V₆IrSi(211) in F4₁32
functional: r²SCAN
surface energy σ: 2.99 J m-2

BaFe₃PtSb₁₂(134̄1) in R3̄, ISPIN = 1
functional: r²SCAN
remark: may be polar
surface energy σ: 0.99 J m-2

Li2Ti4O9 in P21/m, (001) surface
functional: r²SCAN
surface energy σ: 0.67 J m-2

NdPdSb₂(102) in P4/nmm
functional: r²SCAN
surface energy σ: 0.77 J m-2

Ca₂AlGeO₆(001) in P2₁/c
functional: r²SCAN+rVV10
surface energy σ: 1.05 J m-2

CsTaI₆(111) in C2/c
functional: r²SCAN+rVV10
surface energy σ: 0.15 J m-2

SrSnIr₂O₆(001) in C2/m
functional: r²SCAN
surface energy σ: 0.84 J m-2

molybdenum trioxide (MoO₃) in R3̄, (011̄2)-oriented surface
functional: r²SCAN
remark: perhaps lowered by a distortion
surface energy σ: 0.52 J m-2

yttrium titanium tantalate (YTiTaO₆) in P2₁/c, (111̄)-oriented surface
functional: r²SCAN
surface energy σ: 1.31 J m-2

BaSeO3 in Cc, (010) surface
functional: r²SCAN
surface energy σ: 0.37 J m-2

ZnAl₂SnSb₄(116) in I4̄2m
functional: r²SCAN
surface energy σ: 0.66 J m-2

GaSiAs(100) in P2₁2₁2₁
functional: r²SCAN
surface energy σ: 0.70 J m-2